First-principles data

We ran r2SCAN on HfScCu (space group P4/nmm) (with the lattice vectors of HfTiCu) and found that its spin polarisation near the Fermi level is -5.81 %.
When ZrVCu (space group Imma) (with the lattice vectors of ZrVIr) is calculated with HSE06, the spin polarisation near the Fermi level is -18.12 % and the largest spin moment on one atom is 2.153 μB.
We ran HSE03 on TiAlH6 (space group R-3) (on the lattice of CrAlH6) and found that its spin polarisation near the Fermi level is 100 % and its largest spin moment on one atom is 0.631 μB.
When Au2CrO2 (space group P-3m1) is calculated with HISS, the spin polarisation near the Fermi level is 58.91 % and the largest spin moment on one atom is 2.612 μB.